Calculated properties

compound; space group; system; functional; remark; result
gas-phase dissociation GaH2(OSiMe3)⁺ → GaH(OSiMe3)⁺ (rearranged) + H; -; -; ωB97M-V//ωB97X-D3(BJ); not checked against measurements; dissociation energy at 0 K 1.18 eV
Mo; Im-3m; W migration by the vacancy mechanism, on Mo's site, paired with a vacancy of Mo; RPBE on r2SCAN geometries; the same calculation in r2SCAN missed its lab check on differences between solutes; "diffusion activation energy at the equilibrium vacancy concentration 4.23 eV; Q at fixed vacancy concentration 1.44 eV"
NH3 on clean GaAs(110); -; coverage 0.74 per nm², intact; ωB97M-V//r2SCAN+rVV10; the same calculation in r2SCAN+rVV10 missed its lab check; adsorption energy, defined as E(adsorbate/surface) − E(surface) − E(free adsorbate) -1.34 eV
MoAl12; Im-3; r2SCAN structure; r²SCAN; -; ρλ at constant λ 21.8 ×10⁻¹⁶ Ω m²
the gas-phase reaction Ga(vinyl)Cl2 → GaHCl2 + C2H2; -; -; PBE0-D3(BJ); -; "absolute value of the TS imaginary frequency 820 1/cm; r‡(C···H), breaking 1.771 angstrom; r‡(Ga···C), breaking 2.083 angstrom; r‡(Ga···H), forming 1.631 angstrom"
homogeneous gas-phase protolytic reaction between SiH(CH3)3 and N2H4 producing SiH(CH3)2(NHNH2) and CH4; -; -; ωB97X-D3(BJ); -; "molar activation entropy from infinitely separated reactants along the singlet reaction path at 1 bar and 298 K -151.2 J/(mol K); zero-point vibrational energy contribution to the enthalpy of activation from separated reactants along the singlet path -6.6 kJ/mol"
a-SiO2 surface model carrying 1.4 free OH per square nanometre; -; one impact of a neutral 50 eV Ar atom, incident at 30° from the normal, on a line that passes 1.84 Å from O 1.0 Å below the top and 1.53 Å from O 2.8 Å below the top, slab at 0 K, depths below the host's highest atom, negative above it; r2SCAN molecular dynamics; "the slab is thin for this impact; one trajectory, not a mean; a learned potential made the glass"; "depth coordinate of the projectile at time 0.8 fs -1.32 angstrom; depth coordinate of the projectile at time 5 fs -0.76 angstrom; depth coordinate of the projectile at time 9.2 fs -0.20 angstrom; depth coordinate of the projectile at time 13.4 fs 0.37 angstrom; depth coordinate of the projectile at time 17.7 fs 0.93 angstrom; depth coordinate of the projectile at time 22.1 fs 1.49 angstrom"
W substituting for Zr in free-standing monolayer 1T-ZrSe2; -; -; r2SCAN+rVV10; such values missed their lab check; "acceptor ionization energy (0/1-) 0.51 eV; (0/1-) thermodynamic transition level below the conduction band edge 0.33 eV; position of the 0/-1 defect transition level relative to E_vac -5.48 eV"
β-Ga2O3; C2/m; Fe on Ga's site next to interstitial H, charge +1, at a 6-fold site of Ga, Cs symmetry, local vibrational mode: the highest of 3, mainly a stretch of O-H; PBEsol at r2SCAN's lattice; rough, as the stretch pulls hard on its neighbours; ν_harm 1580 1/cm
nickel monoaluminide; Pm-3m; step along [010] on the Al-ended (100) surface, unreconstructed, one layer high, from the vicinal (201) surface with terraces 5.7 Å wide, second lowest-energy edge termination in PBEsol at midway chemical potentials, whose least coordinated atom is Al with 6 neighbours, with 0.5 more Al atoms per period than the crystal and its terraces would have, for the Al atom with 12 neighbours within 2.98 Å; GGA-PBEsol; -; "displacement Δz from the ideal bulk site along the outward normal of the vicinal surface 0.00 angstrom; mean bond strain with respect to the bulk crystal -0.1 %"
stack of MoS2, WS2 and WS2 (bottom to top) in AbA BcB AbA stacking; -; sites lettered from the bottom, anions in capitals, strained to a common lattice; rev-vdW-DF2; not checked against measurements; "van der Waals gap between the facing atomic planes of layers 1 and 2 from the bottom 3.036 angstrom; van der Waals gap between the facing atomic planes of layers 2 and 3 from the bottom 3.049 angstrom"
clean Si(001)-2×1; -; "reaction SiCl4(g) → SiCl3* + Cl* (dissociative adsorption; the two halves go to the two atoms of one dimer) at whichever two nearby dimer atoms give the lowest path (bare Si and bare Si), 2.36 nm² cell"; transition-state theory on RPBE//r2SCAN+rVV10; r2SCAN+rVV10 missed its lab check on barriers; "log10(rate/s⁻¹) per free site from the gas at 1 Torr, 400 °C -3.5; log10(rate/s⁻¹) per free site from the gas at 1 Torr, 600 °C -2.3; log10(rate/s⁻¹) per free site from the gas at 1 Torr, 800 °C -1.5; log10(rate/s⁻¹) per free site from the gas at 1 Torr, 1000 °C -0.9"
solid Co3(CO)9Se; -; molecular crystal, space group P-1, 2 formula units per primitive cell; PBE0-D4//rev-vdW-DF2; the same calculation in rev-vdW-DF2 missed its lab check on differences between like compounds; "ΔE_sub (static, no vibrations) 102.6 kJ/mol; heat of sublimation at 298 K (approximated as static energy − 2RT) 97.7 kJ/mol; van der Waals (D4) contribution to the static-lattice sublimation energy 117.9 kJ/mol"
pristine monoclinic ZrO2(-111); -; "Cl atom (in Cl4Si2; bonded to Si; Cl-Si 2.03 Å; one of 2 alike) of reacted Si2Cl6 (split into Cl4Si2 (on O and Zr) and 2 × Cl (on Zr)), coverage 0.75 per nm²"; r2SCAN ΔSCF on r2SCAN+rVV10 geometries; "its lab check passed, but had no case like this; other products may be lower"; Cl 2p3/2 XPS binding energy referred to the vacuum level of the surface before adsorption and calibrated to a single measured peak 205.43 eV
Cu2O(100) with a bridging OH density of 5.6 nm⁻², as a model of the native oxide on Cu; -; "reaction [C2H5O]* + MoCl5 → Cl* + [C2H5O]MoCl4 at a full inhibitor layer of ethanol (bound by EtOH + OH* → C2H5O* + H2O; 5.6 per nm²), 1.43 nm² cell"; HSE06-D3(BJ)//r2SCAN+rVV10; "not checked against measurements; from a constrained structure, not a true saddle; its electronic state is in doubt; the adsorbed precursor is ionized, so this holds only at about one per cell"; barrier height measured from the adsorbed state 0.60 eV
aqueous conversion of [Ru(C2H4NO2)(H2O)4]⁺ (octahedral, singlet, ligand bound by 1 amine N and 1 carboxyl O) to [Ru(C2H4NO2)(H2O)5]⁺ (octahedral, singlet, ligand bound by 1 amine N); -; "balanced by liquid water; ligand, in any protonation state: glycinate"; ωB97M-V/SMD//B3LYP-D4 with no outer waters; not checked against measurements; standard Gibbs energy change at 25 °C 35.7 kJ/mol